Calculated properties

We ran rev-vdW-DF2 on an ordered monolayer of the sulfonic acid C6H6O3S (R-SO3H → RSO3* + H*, R = phenyl, H* on a surface anion) on pristine RuO2(110) (5.1 molecules per nm², 2 per cell) (remark: not checked against measurements; r2SCAN+rVV10's magnetism here may be an artefact; not every molecule is bonded to the surface; without spin, though the layer may be magnetic) and found that its grafting energy per molecule from the vapour onto the ungrafted surface (favourable when negative) is -1.77 eV and its grafting energy per unit area from the vapour onto the ungrafted surface (negative = favourable) is -9.0 eV/nm².
When polar orthorhombic (Pca21) Hf0.5Zr0.5O2 with Ba on 3.12% of the cation sites and compensating vacancies on 1.56% of the O sites ((111) film at +2% biaxial strain, one quasi-random Zr16Hf15BaO63 cell, uniform polarization reversal with oxygen crossing the cation planes, through Pbcm) is calculated with HSE06 on r2SCAN+rVV10 geometries (remark: not checked against measurements), the ferroelectric switching barrier is 181.3 meV per formula unit.
We ran LAK on r2SCAN geometries on an O atom (bonded to 3 Ga; 2.63 Å from the defect) at an O vacancy holding one H (charge -1; as H on metal; the missing O was bonded to 2 Ga and 1 Zn; nearest metals Ga at 1.2 Å, Ga at 1.7 Å, Zn at 2.7 Å, Ga at 3.5 Å and Zn at 3.6 Å) in amorphous GaZnO_x (Ga/Zn = 1/1) (remark: such values missed their lab check; a learned potential made the glass; metals trap two of the electrons) and found that its C_Q(¹⁷O) is 5.05 MHz.
When Cd on Zr's site in monoclinic ZrO2 (space group P21/c) (charge -1, spin 1/2, about C1 symmetry, nucleus: Zr with 7 O at 2.06 to 2.29 Å, 2.15 Å from the atom with the most spin) is calculated with r2SCAN on HSE06 geometries (remark: this charge is never the stable one; the isotropic part lacks core polarization; in a test radical the isotropic part was over 25% off the all-electron value), the Zr-91 spin-dipolar hyperfine constant A_dip (A∥ = A_iso + 2A_dip) is 0.55 MHz.
We ran DD-PBE0 on HSE06 geometries on a titanium substitutional on hafnium (Ti_Hf) in hafnon (hafnium orthosilicate) (charge -1, spin 1/2, about D2d symmetry, nucleus: O with 1 Si at 1.63 Å and 2 Hf at 2.11 to 2.25 Å, 4.35 Å from the atom with the most spin, mean of 8 alike) (remark: the sign means little, as η is near 1) and found that its ¹⁷O quadrupole coupling constant is -2.84 MHz.
We ran r2SCAN molecular dynamics on the recoil ejection of S from the surface of S/Mo(100) at a coverage of 5.1 atoms/nm² (kick along the outward normal to the S atom, which has 5 S-Mo bonds to the surface and is outermost, 0.79 nm² cell at 0 K) (remark: this method missed its lab check on differences between elements' cohesive energies) and found that its recoil energy threshold is 7.23 eV and its recoil threshold in units of the frozen-atom removal energy is 1.05.
When a substitutional Co atom in the top layer of Cu(100) is calculated with rev-vdW-DF2 (remark: this method missed its lab check on pure metals), the substitutional formation energy referenced to ferromagnetic solid Co and to solid Cu is 1.08 eV.
When a Cl atom (bonded to Si, and to Hf of the surface) of intact adsorbed Si2Cl6 on clean monoclinic HfO2(001) surface (coverage 0.95 per nm²) is calculated with PBEsol ΔSCF on r2SCAN+rVV10 geometries (remark: its lab check passed, but had no case like this; the surface is metastable, as it has a lower form; at best metastable, as a reacted form is lower), the Cl 2p3/2 binding energy (referenced to the vacuum level of the adsorbate-free surface, calibrated to one measured line) is 205.18 eV.
When a Sb atom (in BrHOSb; bonded to O and Br, and to O of the surface) of the adsorbed product of the step O-SbBr2* + H2O → O-SbBr(OH)* + HBr (earlier: SbBr3 binds at O-H and loses Br as HBr) on SiO2(101) (α-cristobalite, single SiOH: 4.9 nm⁻²) (coverage 0.61 per nm²) is calculated with HSE06 ΔSCF on r2SCAN+rVV10 geometries (remark: its lab check passed, but had no case like this; its calibration, in a metal, may not carry over; the product may have lower forms; less sure, as electrons probably drifted into a level that the hole pulls down), the Sb 3d5/2 binding energy (referenced to the vacuum level of the adsorbate-free surface, calibrated to one measured line) is 537.19 eV.
When a carbon–carbon defect pair (C_O–C_O) in HZO (space group Pc) (polar orthorhombic phase, Hf and Zr in alternate (001) planes, charge +1, spin 1/2, on the O site with 2 Hf and 2 Zr at a mean 2.19 Å and the O site with 2 Hf and 2 Zr at a mean 2.19 Å, about C1 symmetry, nucleus: Zr with 6 O at 1.97 to 2.43 Å and 2 C at 2.28 to 2.32 Å, 2.28 Å from the atom with the most spin) is calculated with PBEsol on HSE06 geometries (remark: hardly checked against measurements for such a metal; this charge is never the stable one; the orbital term is left out, and may be large; the isotropic part lacks core polarization), the Zr-91 spin-dipolar hyperfine constant A_dip (A∥ = A_iso + 2A_dip) is -6.18 MHz.
We ran r2SCAN+rVV10 on a bilayer of PtSSe (S-Pt-Se from the bottom) on SnS2 sliding from AbC AbC to AbC BcA stacking (sites lettered from the bottom, anions in capitals, strained to a common lattice) (remark: not checked against measurements) and found that its cell parameter a is 3.630 Å, its biaxial strain ε applied to the SnS2 layer is -0.69 %, its in-plane strain of the PtSSe layer (S-Pt-Se from the bottom), biaxial is 0.65 %, its absolute vacuum-level offset across a lone PtSSe layer on this lattice is 0.736 V, its Δ(V_vac,top − V_vac,bottom) is 101.8 mV and its reversible 2D polarisation P_⊥ (half the absolute change in perpendicular dipole moment per unit area) is 0.451 pC/m.
When iron diffusing interstitially in hexagonal molybdenum phosphide (space group P-6m2) is calculated with RPBE on r2SCAN geometries (remark: not checked against measurements), the migration barrier E_m (∥ [001]) is 1.53 eV, the activation energy for migration in three dimensions is 2.82 eV and the transition-state solution energy of Fe, highest saddle, vs. elemental bulk Fe is 4.63 eV.